{"formula": "rubidium thiocyanate", "sg": "R3m, No. 160", "xc": "r2SCAN+rVV10", "formation enthalpy [eV atom⁻¹]": -0.5, "experiment": "RbSCN (Pbcm): formation enthalpy -0.585 eV/atom (298 K)"}
{"formula": "ClPSi", "sg": "Pmn21, No. 31", "xc": "HSE06", "calculated band gap [eV]": 3.1}